{"formula": "InGaAl2O6", "sg": "R-3", "case": "+1% axial strain along [0001] at fixed cross-section", "xc": "DFT-HSE06", "theoretical minimum vertical band gap [eV]": 5.138}
{"formula": "Al3PAsSb", "sg": "P3m1", "case": "biaxial ε_∥ = +2.4%, (11-20) plane", "xc": "DFT-r2SCAN", "out-of-plane strain normal to (11-20) [%]": -1.241}
{"formula": "W4Se5STe2", "sg": "Cm", "xc": "rVV10", "ΔH_f [eV atom⁻¹]": -0.37}
{"formula": "Mo3Te5Se", "sg": "R3", "xc": "rVV10", "remark": "doubtful: the gap is so narrow that the bands may be inverted", "electron effective mass m* [m_0]": 1.70}
{"formula": "Bi2SiO5", "sg": "Cmc21", "xc": "DFT-r2SCAN", "remark": "without LO-TO splitting", "ω_max(Γ) [cm-1]": 1032}
{"formula": "GaBP2", "sg": "P-4m2", "case": "ε_[001] = +1%, uniaxial", "xc": "DFT-PBEsol", "volume per atom [Å^3/atom]": 15.5}
{"formula": "ThSi2-type YSi2", "case": "biaxial ε_∥ = +1.5%, (001) plane", "xc": "DFT-HSE06", "electronic DOS in a window of about ±0.2 eV centered on the Fermi energy [states/eV per atom]": 0.335, "total energy per atom referenced to zero strain [meV per atom]": 1.872, "average in-plane stress (σ_xx + σ_yy)/2 (tensile > 0) [GPa]": 0.768}
{"formula": "Al4PAs2Sb", "sg": "P-42m", "xc": "PET-OMAD-S (machine-learned potential)", "remark": "without LO-TO splitting", "ω_max(Γ) [cm-1]": 382}
{"formula": "SnSi2", "sg": "I41/amd", "case": "+1.6% biaxial strain in the (110) plane, other dimensions held", "xc": "DFT-r2SCAN", "total energy per atom referenced to zero strain [meV per atom]": 6.431, "average in-plane stress (σ_xx + σ_yy)/2 (tensile > 0) [GPa]": 2.540}
{"formula": "Fe3Se", "sg": "Cmcm", "xc": "r2SCAN+rVV10", "volume per atom [Å^3/atom]": 13.9}
{"formula": "SnTeHBr", "sg": "R3m", "xc": "r2SCAN+D3(BJ)", "volume per atom [Å^3/atom]": 23.3}
{"formula": "K2Ag4BiAs", "sg": "Pmm2", "xc": "DFT-HSE06", "lowest zone-centre optic mode frequency (negative when imaginary) [cm-1]": 41.50}
{"formula": "NbTi2InB", "sg": "P4/mmm", "case": "fixed HfTi2InB cell", "xc": "DFT-PBEsol", "c-axis resistivity–mean free path product [10⁻¹⁶ Ω m²]": 11.12}
{"formula": "Ti2Mo2GeSi", "sg": "P4mm", "case": "fixed Ti2V2GeSi cell", "xc": "HISS", "electronic DOS in a window of about ±0.2 eV centered on the Fermi energy [states/eV per atom]": 0.372}
{"formula": "LuZr2N3", "sg": "I4/mmm", "xc": "DFT-PBEsol", "lowest zone-centre optic mode frequency (negative when imaginary) [cm-1]": 146.5, "ρ_ph(300 K) in the ab plane [μΩ-cm]": 13.65, "ρ_c (phonon-limited, 300 K) [μΩ-cm]": 18.25, "λ": 0.543, "300 K electron mean free path [nm]": 7.200}
{"formula": "MoWB", "sg": "Cmcm", "xc": "DFT-PBEsol", "ΔH_f [eV atom⁻¹]": -0.34}